Calculated properties

[PBE] Cu2ZnHfS4 [I-4, no. 82]: computed largest gap near E_F = 1.347 eV, computed energy gap between occupied and unoccupied states = 1.347 eV
[PBE] ScAl3N4 [Pm-3m, no. 221]: maximum zone-centre vibrational frequency of the computational cell = 690.8 cm⁻¹, mixing energy relative to ScN and AlN in the Fm-3m structure = 168.5 meV atom⁻¹
[PBE] Co3Ir [P63/mmc, no. 194], Zn dopant on an Ir site (ZnIr), 1 in every 6 substituted: a-axis length = 5.131 Å, lattice parameter c = 4.127 Å, average nearest-neighbor distance at the 12-coordinate dopant site = 2.567 Å, lattice volume change on a per-atom basis = -0.190 %
[PBEsol] Si5C4Ge [Cm, no. 8], neutral vacant Si site (VSi) (site 3 of 5), 30-atom simulation cell: density of states within about 0.4 eV of the Fermi energy = 0.209 states/eV per atom